Simulation summary

Within HSE06, the point defect $\mathrm{Sb_{P}}$ in indium phosphide (zero net charge) is found to have a distance from Sb to In (the 4 nearest In) of 2.74 Å and a stretching force constant between Sb and In (the 4 nearest In) of 6.4 eV/Å².